DFT results

BiGaCrO5 (C2/c, monoclinic); r2SCAN+U; plasma frequency: 1.27 eV; rms Fermi velocity: 2.14 ×10⁵ m/s; resistivity times mean free path: 70.4 ×10⁻¹⁶ Ω m²; lowest plasma frequency: 0.61 eV; highest plasma frequency: 1.80 eV; resistivity times mean free path along best axis: 37.8 ×10⁻¹⁶ Ω m²
TiRhPdSn (I-4m2, tetragonal); r2SCAN; plasma frequency: 1.80 eV; rms Fermi velocity: 2.79 ×10⁵ m/s; resistivity times mean free path: 45.5 ×10⁻¹⁶ Ω m²; lowest plasma frequency: 1.49 eV; highest plasma frequency: 1.94 eV; resistivity times mean free path along best axis: 38.3 ×10⁻¹⁶ Ω m²
Cu3AlTe4 (P-43m, cubic); r2SCAN; plasma frequency: 3.77 eV; rms Fermi velocity: 4.37 ×10⁵ m/s; resistivity times mean free path: 18.0 ×10⁻¹⁶ Ω m²
SrLa8Ir5 (C2/m); r2SCAN; plasma frequency: 1.98 eV; rms Fermi velocity: 2.57 ×10⁵ m/s; resistivity times mean free path: 34.5 ×10⁻¹⁶ Ω m²; lowest plasma frequency: 1.82 eV; highest plasma frequency: 2.15 eV; resistivity times mean free path along best axis: 29.9 ×10⁻¹⁶ Ω m²
Sc2Zr (C2/c, monoclinic); r2SCAN; plasma frequency: 1.76 eV; rms Fermi velocity: 1.67 ×10⁵ m/s; resistivity times mean free path: 29.8 ×10⁻¹⁶ Ω m²; lowest plasma frequency: 1.62 eV; highest plasma frequency: 1.97 eV; resistivity times mean free path along best axis: 24.2 ×10⁻¹⁶ Ω m²
V3AuN (Imma, orthorhombic); r2SCAN; plasma frequency: 2.65 eV; rms Fermi velocity: 2.49 ×10⁵ m/s; resistivity times mean free path: 18.5 ×10⁻¹⁶ Ω m²; lowest plasma frequency: 1.67 eV; highest plasma frequency: 3.04 eV; resistivity times mean free path along best axis: 14.0 ×10⁻¹⁶ Ω m²
YAg3 (I4/mmm, tetragonal); r2SCAN; plasma frequency: 5.09 eV; rms Fermi velocity: 6.08 ×10⁵ m/s; resistivity times mean free path: 12.7 ×10⁻¹⁶ Ω m²; lowest plasma frequency: 4.15 eV; highest plasma frequency: 5.49 eV; resistivity times mean free path along best axis: 11.1 ×10⁻¹⁶ Ω m²
Zr5Sn3N (P63/mcm); r2SCAN; plasma frequency: 2.46 eV; rms Fermi velocity: 3.03 ×10⁵ m/s; resistivity times mean free path: 26.6 ×10⁻¹⁶ Ω m²; lowest plasma frequency: 2.11 eV; highest plasma frequency: 3.04 eV; resistivity times mean free path along best axis: 18.8 ×10⁻¹⁶ Ω m²
Zr2Co2In (P4/mbm); r2SCAN; plasma frequency: 2.62 eV; rms Fermi velocity: 2.39 ×10⁵ m/s; resistivity times mean free path: 20.5 ×10⁻¹⁶ Ω m²; lowest plasma frequency: 2.15 eV; highest plasma frequency: 3.37 eV; resistivity times mean free path along best axis: 14.4 ×10⁻¹⁶ Ω m²
Mg2Hf2Zr (I4/mmm, tetragonal); r2SCAN; plasma frequency: 3.78 eV; rms Fermi velocity: 4.28 ×10⁵ m/s; resistivity times mean free path: 15.9 ×10⁻¹⁶ Ω m²; lowest plasma frequency: 2.11 eV; highest plasma frequency: 4.38 eV; resistivity times mean free path along best axis: 11.9 ×10⁻¹⁶ Ω m²
V4GaSiN2 (P-6m2, hexagonal); r2SCAN; plasma frequency: 2.86 eV; rms Fermi velocity: 2.21 ×10⁵ m/s; resistivity times mean free path: 14.7 ×10⁻¹⁶ Ω m²; lowest plasma frequency: 1.49 eV; highest plasma frequency: 3.35 eV; resistivity times mean free path along best axis: 11.2 ×10⁻¹⁶ Ω m²
EuAuGe (Imm2, orthorhombic); r2SCAN; plasma frequency: 2.69 eV; rms Fermi velocity: 3.73 ×10⁵ m/s; resistivity times mean free path: 29.5 ×10⁻¹⁶ Ω m²; lowest plasma frequency: 2.50 eV; highest plasma frequency: 2.90 eV; resistivity times mean free path along best axis: 24.0 ×10⁻¹⁶ Ω m²
Sc2Ni6Si (P-3m1, trigonal); r2SCAN; plasma frequency: 3.62 eV; rms Fermi velocity: 3.67 ×10⁵ m/s; resistivity times mean free path: 15.0 ×10⁻¹⁶ Ω m²; lowest plasma frequency: 2.94 eV; highest plasma frequency: 4.70 eV; resistivity times mean free path along best axis: 9.53 ×10⁻¹⁶ Ω m²
ZrNbCu (P4/nmm); r2SCAN; plasma frequency: 5.09 eV; rms Fermi velocity: 4.58 ×10⁵ m/s; resistivity times mean free path: 9.17 ×10⁻¹⁶ Ω m²; lowest plasma frequency: 3.52 eV; highest plasma frequency: 5.71 eV; resistivity times mean free path along best axis: 7.28 ×10⁻¹⁶ Ω m²
Pd2PtGa2 (Cmc21, orthorhombic); r2SCAN; plasma frequency: 4.42 eV; rms Fermi velocity: 6.00 ×10⁵ m/s; resistivity times mean free path: 16.3 ×10⁻¹⁶ Ω m²; lowest plasma frequency: 4.01 eV; highest plasma frequency: 4.86 eV; resistivity times mean free path along best axis: 13.9 ×10⁻¹⁶ Ω m²
Fe2Co (C2/m, monoclinic); r2SCAN; plasma frequency: 6.45 eV; rms Fermi velocity: 7.25 ×10⁵ m/s; resistivity times mean free path: 10.2 ×10⁻¹⁶ Ω m²; lowest plasma frequency: 6.38 eV; highest plasma frequency: 6.57 eV; resistivity times mean free path along best axis: 10.0 ×10⁻¹⁶ Ω m²